Computed values

- third transition state in the aqueous cleavage of the Si-Si bond of SiH2(OH)-SiH2CH3 (a cluster model of carbon-doped silicon) by F⁻, 3 further explicit waters, etchant at 1 mol/L, associative path; at this point: 2 H transfers: ωB97M-V/SMD//B3LYP-D4 intrinsic atomic orbital partial charge on the central silicon atom 1.44 e, IAO atomic charge on the departing Si atom 0.16 e
- product complex of the vapor-phase ligand redistribution VOCl3 + AlH3 → VH(O)Cl2 + AlH2Cl, 2S+1 = 1: ωB97X-D3(BJ) MBO(O–Al) for the additional bond between reactants 1 and 2 0.76, total Hirshfeld charge of the reactant 1 fragment -0.33 e
- SiICH2CHCH2* → SiCH2CHCH2* + I* on the Si-terminated NiSi2(111) surface: RPBE//rev-vdW-DF2 (remark: not checked against measurements) reaction energy at infinite separation of the adsorbed species -0.04 eV
- EtOH adsorbed on bare β-Si3N4(0001), molecular adsorption, coverage 0.67 nm⁻²: r²SCAN+rVV10 (remark: not checked against measurements; the surface is metastable, as it has a lower form; at best metastable, as a reacted form is lower in r2SCAN+rVV10) adsorbate binding energy Eb (more negative = stronger binding) -0.50 eV
- reduced-density amorphous InGaZnO4 (ρ = 4.75 g cm⁻³), O atom (bonded to 2 Ga and 1 Zn at 1.87 to 2.03 Å), pristine, quenched model 5: HSE06 on r²SCAN geometries (remark: such values missed their lab check; a learned potential made the glass; the sign means little, as η is near 1) C_Q(¹⁷O) -5.29 MHz
- alpha-Al2O3 (R-3c), Si migration by the interstitial mechanism, path: the lowest for long-range travel within one plane, charge 0: DFT-r2SCAN (remark: not checked against measurements) migration energy barrier 2.18 eV, migration volume ΔVm = ∂Em/∂P -4.2 Å3, ∂Em/∂ε_biax in the (001) plane, tensile strain positive -212 meV/%, lowest (signed) strain coefficient of the migration energy among orientations, under uniaxial tension along [100] -165 meV/%, maximum strain derivative of the migration barrier over orientations, uniaxial stress along [100] (tensile strain positive) 27 meV/%
- clean Si0.5Ge0.5(001)-(2×1), coherently strained to the Si lattice constant (−2.0%), reaction SiH3CH3(g) → SiH2CH3* + H* (dissociative adsorption) at the two atoms of one dimer (bare Ge and bare Ge), slab model with a 2.36 nm² lateral cell: transition-state theory on rev-vdW-DF2//r²SCAN+rVV10 (remark: r2SCAN+rVV10 missed its lab check on barriers; one random arrangement of the alloy) log10 of the rate coefficient in s⁻¹ for crossing the barrier out of the adsorbed state at 800 °C 9.6, log10 of the rate coefficient in s⁻¹ for crossing the barrier out of the adsorbed state at 1000 °C 10.1
- tausonite (strontium titanate), Co interstitial: DD-RSH-CAM (remark: a lower state may be missing; less sure for a partly filled d or f shell; this method missed its lab check) (+3/+2) level relative to the valence band maximum 1.65 eV, (+3/+2) level's depth below the conduction band minimum 2.62 eV, (+2/+1) level relative to the valence band maximum 3.99 eV, (+2/+1) level's depth below the conduction band minimum 0.28 eV